First-principles data

With revTPSS, we obtain for IrCuAl4 in R-3m a density of states within about 0.2 eV of the Fermi level of 0.333 states/eV per atom. Calculations on TiNbCoAl5 in P4/mmm with HISS yield a density of states within about 0.2 eV of the Fermi level of 0.390 states/eV per atom. Calculations on Sc2HfN2 in R-3m with BEEF-vdW yield a density of states within about 0.2 eV of the Fermi level of 0.556 states/eV per atom. With optB86b-vdW, we obtain for Ti4In3 in P6/mmm a density of states within about 0.2 eV of the Fermi level of 0.558 states/eV per atom. Calculations on TiIr2Ga in I4/mmm with vdW-DF yield a density of states within about 0.2 eV of the Fermi level of 0.257 states/eV per atom and a mean Fermi velocity of 7.204 10⁵ m/s. Calculations on TaTi2Ru3 in P4/mmm with HSE06 yield a density of states within about 0.2 eV of the Fermi level of 0.273 states/eV per atom. Calculations on Ge3Se in Cmcm with HSE06 yield a density of states within about 0.2 eV of the Fermi level of 0.368 states/eV per atom. Calculations on RuCu2Al4 in I4/mmm with r2SCAN yield a density of states within about 0.2 eV of the Fermi level of 0.445 states/eV per atom.